Calculated properties

Pt5Mg (#65), ε_[100] = +0.75%, uniaxial / DFT-PBEsol / frequency of the lowest Γ-point optical mode (negative values denote imaginary frequencies) 93.66 1/cm
Sr2Pd (I4/mmm) / DFT-PBEsol / frequency of the lowest Γ-point optical mode (negative values denote imaginary frequencies) 54.78 1/cm
Zr4GeC2P (P-6m2) / PET-OMAD-S (machine-learned potential) / frequency of the lowest Γ-point optical mode (negative values denote imaginary frequencies) 94.69 1/cm
cubic perovskite MoBaO3, ε_[001] = -0.5%, uniaxial / PET-OMat-S (machine-learned potential) / frequency of the lowest Γ-point optical mode (negative values denote imaginary frequencies) 126.4 1/cm